First-principles data

| compound | symmetry | case | functional | r2SCAN molecular adsorption energy of CH₄ [eV] | energy of dissociatively adsorbed CH₄ with adjacent fragments, using the r²SCAN functional [eV] |
|---|---|---|---|---|---|
| LaNiSi2 | Cmcm | (131) surface | r2SCAN | -0.22 | 0.09 |